Simulation summary

formula; space group; case; theory; result
TiVN2(110) slab; No. 123; 10.3 Å film; LDA; calculated band gap 0.00 eV
InI(001) slab; No. 63; 9.4 Å film; PBEsol; E_surf 0.19 J/m²